(100)-oriented Si5C surface (space group I-4m2), H-passivated thin film, t = 3.6 Å; r²SCAN; conduction band minimum below the vacuum level 3.31 eV
(001)-oriented rocksalt PbS surface, 12.0 Å thick; GGA-PBEsol; conduction band minimum below the vacuum level 3.32 eV; vs observed: PbS (Fm-3m): electron affinity 4.6 eV (300 K)
ordered GaSe0.5S0.5 (space group P3m1), freestanding sheet, 3-layer; r²SCAN (remark: doubtful); conduction band minimum below the vacuum level 3.92 eV
(001)-oriented orthorhombic Ta3N5 surface, 5.2 Å thick; PW91; conduction band minimum below the vacuum level 4.44 eV
(110)-oriented InSb-I surface, 6.9 Å thick; DFT-LDA; conduction band minimum below the vacuum level 4.74 eV; vs observed: electron affinity 4.59 eV (single crystal, (110) face, photoelectric threshold minus gap)
(010)-oriented Na2SO4-V surface, 12.2 Å thick; rSCAN; conduction band minimum below the vacuum level 1.71 eV
GaAl4P3Sb2 (space group R3m), (11-20) surface, 6.1 Å film; GGA-PBEsol; conduction band minimum below the vacuum level 5.08 eV
(10-10)-oriented hexagonal GaP surface, 10.1 Å thick; revPBE; conduction band minimum below the vacuum level 3.73 eV; vs observed: GaP (cubic, F-43m): electron affinity 4 eV
MnP2GeSe6, sheet; GGA-PBE; conduction band minimum below the vacuum level 4.44 eV
(11-20)-oriented Al2CO surface (space group P-6m2), 8.7 Å thick; r²SCAN; conduction band minimum below the vacuum level 2.63 eV
(110)-oriented 3C-SiC surface, H-passivated thin film, t = 7.7 Å; PBE0@PBE; conduction band minimum below the vacuum level 2.42 eV
(10-10)-oriented InGa5N6 surface (space group P31m), 4.9 Å thick; HSE06@PBE; conduction band minimum below the vacuum level 4.28 eV
CsI3 (space group Pnma), (001) surface, 5.2 Å film; GGA-PBEsol; conduction band minimum below the vacuum level 4.08 eV
orthorhombic tridymite (SiO2) (space group C2221), (110) surface plane, 13.2 Å thick; HSE06@PBE; conduction band minimum below the vacuum level 4.41 eV; vs observed: SiO2 (amorphous): electron affinity 0.9 eV (298 K)
(11-20)-oriented RbAsF6 surface (space group R-3), 3.8 Å thick; PBEsol+D3(BJ); conduction band minimum below the vacuum level 3.33 eV
(010)-oriented fergusonite YNbO4 surface, 5.5 Å thick; r²SCAN; conduction band minimum below the vacuum level 2.84 eV